{"compound": "Sb_Te point defect in suspended monolayer 2H-MoTe₂", "method": "HSE06", "remark": "such sites, shapes and spins missed their lab check", "d(Sb–Mo) to the nearest neighbour at q = +1 [Å]": 2.77, "Bader partial charge on the Sb atom, cell charge +1 [e]": 0.01, "total magnetic moment (spin only) in charge state 0 [μB]": 1, "d(Sb–Mo) to the nearest neighbour at q = 0 [Å]": 2.75, "Bader partial charge on the Sb atom, cell charge 0 [e]": -0.06, "total magnetic moment (spin only) in charge state -1 [μB]": 0.0}